First-principles data

r²SCAN-D4//ωB97X-D3(BJ) gives the gas-phase dissociative ionization e⁻ + GeCl(NMe2) → Ge(NMe2) + Cl⁺ + 2 e⁻ (remark: not checked against measurements) a thermochemical threshold energy at 0 K of 17.24 eV.